Q: What does PBEsol on r²SCAN geometries give for an interstitial Cr atom in tetragonal N3 Nb4 (I4/mmm) (remark: not checked against measurements)?
A: The E_sol(Cr) vs. bulk Cr is 4.89 eV.

Task: estimate the r²SCAN result for an extra Ca atom in borosilicate glass with four B to 15 Si (charge +2, Fermi level at mid-gap, mean over cells' lowest sites) (remark: not checked against measurements; the glass is a bond-switching model).
Answer: incorporation energy with respect to bulk Ca -1.62 eV and solution energy relative to a free calcium atom -3.72 eV